r2SCAN+U gives In₂WO₄ (#164) (remark: has imaginary modes) a largest imaginary phonon frequency of -77 cm⁻¹ and a largest phonon frequency in the Brillouin zone of 938 cm⁻¹.
r2SCAN+U gives MnSc2VO6 (P1) a mean vibrational wavenumber of the Mn sublattice of 197 cm⁻¹, a mean vibrational wavenumber of the Sc sublattice of 276 cm⁻¹, a mean vibrational wavenumber of the V sublattice of 310 cm⁻¹ and a mean vibrational wavenumber of the O sublattice of 424 cm⁻¹.
r2SCAN+rVV10 gives Ga₄AlSb₅ (#160) a percent a-axis strain at 1% volumetric strain of 0.34 and a percent change in lattice parameter c per 1% change in volume of 0.33.
HSE06 + spin-orbit coupling gives n-type conduction in BaGeN₂ (#64) a (PF/τ)_max (300 K) of 5.0 ×10¹⁰ W/(m K² s), a (PF/τ)_max (600 K) of 15 ×10¹⁰ W/(m K² s) and a (PF/τ)_max (900 K) of 25 ×10¹⁰ W/(m K² s).